Computed values

| crystal | symmetry | theory | result |
|---|---|---|---|
| Ca$_{2}$Mg$_{3}$Y | P4/mmm | PET-OMat-S (machine-learned potential) | elastic stiffness c44 26.27 GPa; VRH Poisson's ratio 0.275; v$_{L}$ (polycrystal) 4.610 km s⁻¹; S-wave velocity of the polycrystalline material 2.567 km s⁻¹; θ$_{D}$ from the mean sound velocity 274.5 K |
| W$_{8}$Cr | I4/mmm | PET-OMat-S (machine-learned potential) | elastic stiffness c44 130.0 GPa; VRH Poisson's ratio 0.296; v$_{L}$ (polycrystal) 5.096 km s⁻¹; S-wave velocity of the polycrystalline material 2.741 km s⁻¹; θ$_{D}$ from the mean sound velocity 363.7 K |
| CoPt$_{4}$Ni | P4/mmm | EAM (force field) | elastic stiffness c44 93.17 GPa; VRH Poisson's ratio 0.372; v$_{L}$ (polycrystal) 4.270 km s⁻¹; S-wave velocity of the polycrystalline material 1.928 km s⁻¹; θ$_{D}$ from the mean sound velocity 271.7 K |
| MgNb$_{2}$Ir$_{2}$ | P4/mbm | PET-OMat-S (machine-learned potential) | elastic stiffness c44 73.12 GPa; VRH Poisson's ratio 0.389 |